First-principles data

r2SCAN gives HfZr3C2 (space group P-3m1) an atomic volume of 17.1 A^3/atom.